Calculated properties

crystal  space group  system  method  remark  result  experimental value
Ga2AlP2As  P3m1  (11-20) surface, 7.8 Å film  HSE06@PBE  -  ionization energy 5.74 eV  -
trigonal MgO2Zn  P3m1  (11-20) surface plane, 4.9 Å thick  GGA-PBE  -  surface energy 1.13 J/m2  -
orthorhombic PtGe2 (platinum digermanide)  Pnnm  (1 0 0) surface plane, 5.8 Å thick  GGA-PBE  -  mean distance to the nearest neighbour 2.456 Å; distance between the film's outermost nuclei 4.850 Å; shortest distance between two atoms 2.453 Å  -
Cl2HfN2Zr  -  In replacing Zr in a sheet, 1 out of 4  GGA-PBEsol  -  net spin moment of the cell 1 μB; largest spin moment on one atom 0.414 μB  -
B1 yttrium bismuthide  -  (1 1 0) surface plane, 6.6 Å thick  GGA-PBEsol  -  mean distance to the nearest neighbour 3.073 Å; distance between the film's outermost nuclei 4.785 Å; shortest distance between two atoms 3.014 Å  -
rhombohedral SSe4Sn5  R-3m  (11-20) surface plane, 8.4 Å thick  GGA-PBEsol  -  mean distance to the nearest neighbour 2.726 Å; distance between the film's outermost nuclei 6.359 Å; shortest distance between two atoms 2.635 Å  -
rhombohedral NbSSe  R3m  sheet, layer count 3  GGA-PBE  -  density of states within about 0.2 eV of the Fermi level 0.881 states/eV per atom  -
Ge2Si  P3m1  neutral Ge vacancy (next to 1 Ge and 3 Si), 24-atom cell  r²SCAN  doubtful  largest shift of a host atom 2.265 Å  -
tetragonal Ge2SiSn  I-42d  (1 1 0) surface plane, slab thickness 6.3 Å, H-passivated  GGA-PBE  -  electron affinity 3.50 eV  -
rhombohedral MoNaO2  R-3m  (11-20) surface plane, 7.1 Å thick  GGA-PBEsol  -  work function 2.48 eV  -
filled skutterudite Fe4Sb12Sr  -  Ru replacing Fe, with 12.5% ruthenium  revPBE  doubtful  density of states within about 0.4 eV of the Fermi level 0.493 states/eV per atom; spin polarisation near the Fermi level -70.93 %  -
orthorhombic indium monosulfide  -  neutral In vacancy defect, supercell size: 32 atoms  GGA-PBE  doubtful  computed widest gap near the Fermi level 0.590 eV; computed gap between filled and empty levels 0.000 eV  undoped InS (β, orthorhombic, Pnnm): band gap = 2.07 eV (indirect)